Computed values

We ran PBEsol ΔSCF on r2SCAN geometries on zirconium at the hafnium position neighboring barium at the hafnium position in m-hafnium oxide (charge -2, atom: Ba with 7 O at 2.36 to 2.61 Å, part of the defect) (remark: such values missed their lab check, which had only other elements) and found that its Ba 3d core-level binding energy shift relative to substitutional Ba on the Hf site in charge state -2 is 0.04 eV.